Calculated properties

Ti3ZrBi2P2 [P-6m2], P3m1 order with 23% unlike pairs
functional: PBEsol
Debye temperature (elastic): 350.0 K

CaZrN2O8 [P-3]
functional: r2SCAN
heat of formation: -1.4 eV/atom

FePSe [P21/c], +0.75% uniaxial strain along [001]
functional: r2SCAN
remark: doubtful: the gap is so narrow that the bands may be inverted
conduction-band effective mass: 1.78 mₑ

Mn-Ni-Ga compound Mn2NiGa3 [P4/mmm]
functional: PBEsol
density: 8.412 g/cm³
⟨d_NN⟩: 2.546 Å
lattice parameter a: 2.699 Å
cell parameter along the c axis: 10.24 Å
mean Ga-site bond distance (CN = 12): 2.606 Å

CoB2PbO6 [R-3]
functional: HLE16
largest atomic spin magnetic moment: 2.660 μ_B

TiSnPtS6 [P3m1]
functional: LAK
conduction-band effective mass: 1.03 mₑ

W5Mo3 [P4/mmm]
functional: HSEsol
computed bandgap: 0.0 eV

SnCd4Se4Te [R3m], on the lattice of SnGe4Se4Te
functional: r²SCAN+rVV10
⟨d_NN⟩: 2.878 Å
mean Cd-site bond distance (CN = 6): 2.885 Å

Co-Cu-Al compound Co3CuAl6 [P3m1]
functional: r2SCAN
density of states N(E) averaged over approximately E_F ± 0.2 eV: 0.618 states/eV per atom

NbV3CN3 [P3m1], on the lattice of NbMo3CN3
functional: OFR2
computed bandgap: 0.0 eV

C6H6INO [P21]
functional: HSE06+D3(BJ)
computed lowest direct bandgap: 4.620 eV
orientationally averaged effective hole mass (harmonic average): 1.812 mₑ
G_H: 5.49 GPa
Young's modulus E in the Hill approximation: 14.26 GPa
polycrystalline Poisson's ratio ν (Hill average): 0.298

Sr4MgZn3Ge4 [C2/c]
functional: HSE06
remark: doubtful: it includes the strain energy of another functional's geometry
heat of formation: -0.5 eV/atom

Ti15In6Bi2As (titanium indium bismuth arsenide) [Fmmm]
functional: r2SCAN
mean atomic volume: 18 A^3/atom

Cs2MnF4 (cesium manganese fluoride) [I4/mmm]
functional: r²SCAN+rVV10
remark: not the ground state
conduction-band effective mass: 0.43 mₑ

MoRh [P4/mmm], -0.8% biaxial strain in the (001) plane
functional: r2SCAN
lattice parameter a: 2.706 Å
cell parameter along the c axis: 3.920 Å
density: 11.51 g/cm³
⟨d_NN⟩: 2.706 Å
shortest Rh–X distance (X in the first shell): 2.706 Å
longest Rh–neighbour distance in the first coordination sphere: 2.739 Å

Ag2TeCl6 [R-3]
functional: HSE06+D3(BJ)
computed lowest direct bandgap: 3.587 eV